formula	symmetry	system	theory	remark	result
HfTiSi4	Pmma	(100) surface, 9.0 Å film	r²SCAN	-	mean nearest-neighbor separation 2.492 angstrom; film thickness (nucleus to nucleus) 7.621 angstrom; shortest nearest-neighbor distance 2.351 angstrom
Pt2W (001)	Cmcm, no. 63	4.5 Å film	r²SCAN	-	mean nearest-neighbor separation 2.599 angstrom; film thickness (nucleus to nucleus) 2.293 angstrom; shortest nearest-neighbor distance 2.484 angstrom
Ra2YMoO6	Fm-3m	(110) surface, 11.9 Å film	r²SCAN	-	mean nearest-neighbor separation 2.162 angstrom; film thickness (nucleus to nucleus) 11.38 angstrom; shortest nearest-neighbor distance 1.780 angstrom
WTi4 (001)	P21/m, no. 11	6.9 Å film	r²SCAN	-	mean nearest-neighbor separation 2.615 angstrom; film thickness (nucleus to nucleus) 5.620 angstrom; shortest nearest-neighbor distance 2.568 angstrom
Cd2Dy (11-20)	P6/mmm, no. 191	4.9 Å film	PBEsol	-	mean nearest-neighbor separation 3.045 angstrom; film thickness (nucleus to nucleus) 2.837 angstrom; shortest nearest-neighbor distance 2.981 angstrom
Sn3AlCa4 (101)	I4/mcm, no. 140	8.0 Å film	r²SCAN	-	mean nearest-neighbor separation 2.970 angstrom; film thickness (nucleus to nucleus) 6.902 angstrom; shortest nearest-neighbor distance 2.622 angstrom
PtSnZrS6	Cm, no. 8	free-standing 2D crystal, 2 layers	r²SCAN+rVV10	-	mean nearest-neighbor separation 2.460 angstrom; thickness between the outermost atoms 8.908 angstrom; average interlayer distance d 5.866 angstrom
Ag2AuPt (11-20)	R-3m, no. 166	7.0 Å film	r²SCAN	-	mean nearest-neighbor separation 2.748 angstrom; film thickness (nucleus to nucleus) 5.733 angstrom; shortest nearest-neighbor distance 2.556 angstrom
Sc3SiN	-	film with its surfaces parallel to the (100) planes, about 9 Å thick (on the ordered crystal's own axes), with Lu for the outermost Sc	PBEsol	-	mean nearest-neighbor separation 2.287 angstrom; thickness between the outermost atoms 8.668 angstrom; nearest-neighbour distance from a substitution site to the rest of the slab 2.130 angstrom
SnInPt4Ba2 (10-10)	P-3m1, no. 164	4.0 Å film	r²SCAN	-	mean nearest-neighbor separation 2.745 angstrom; film thickness (nucleus to nucleus) 4.474 angstrom; shortest nearest-neighbor distance 2.723 angstrom
Ti5O2 (001)	C2/c, no. 15	8.0 Å film	r²SCAN	-	mean nearest-neighbor separation 2.037 angstrom; film thickness (nucleus to nucleus) 6.627 angstrom; shortest nearest-neighbor distance 1.967 angstrom
In2GeSTe2	I4mm	(110) surface, 8.9 Å film	r²SCAN	-	mean nearest-neighbor separation 2.728 angstrom; film thickness (nucleus to nucleus) 6.728 angstrom; shortest nearest-neighbor distance 2.319 angstrom
GaHf2C (11-20)	R-3m, no. 166	8.1 Å film	r²SCAN	-	mean nearest-neighbor separation 2.345 angstrom; film thickness (nucleus to nucleus) 6.439 angstrom; shortest nearest-neighbor distance 2.146 angstrom
GaBiTeO6 (11-20)	P312, no. 149	10.4 Å film	HSE06	-	mean nearest-neighbor separation 1.926 angstrom; film thickness (nucleus to nucleus) 9.635 angstrom; shortest nearest-neighbor distance 1.821 angstrom
rock-salt chromium(III) nitride (001)	-	6.1 Å film	PBEsol	not the ground state	mean nearest-neighbor separation 1.956 angstrom; film thickness (nucleus to nucleus) 4.194 angstrom; shortest nearest-neighbor distance 1.877 angstrom
MnLiF4 (010)	P21/c, no. 14	9.3 Å film	HSE06	-	mean nearest-neighbor separation 1.848 angstrom; film thickness (nucleus to nucleus) 9.065 angstrom; shortest nearest-neighbor distance 1.809 angstrom